Computed values

Cs1 K1 Li4 Rb2 Te4 in I4mm, +1.5% biaxial strain in (001), no Poisson relaxation / PBEsol / lowest optical phonon at the zone centre (negative if imaginary): 52.27 cm⁻¹ / mean electronic relative permittivity: 4.623 / long-wavelength refractive index (mean over directions): 2.150 / birefringence (extraordinary less ordinary index): -0.092